Computed values

compound; functional; interfacial energy per unit area (γ_int) [J/m²]
RhBi on H-terminated diamond(111); r2SCAN; -0.62
LaGa2/InAlP2 (110); r2SCAN; 0.26
YGe on GaN(000-1); r2SCAN; 1.43
NiP on 3C-SiC(001); r2SCAN; 1.57